Computed values

compound  space group  case  method  remark  result
WV2O6  P42/mnm  Ta substituting for W, 1 in 4  HSE06 hybrid DFT  doubtful: it includes the strain energy of another functional's geometry  substitution energy -2.06 eV
Pt₂Hf  I4/mmm  (1 0 1) surface plane, 12.7 Å thick layer  DFT (PBEsol)  -  mean density of states in a window of roughly ±0.2 eV centred on EF 0.462 states/eV per atom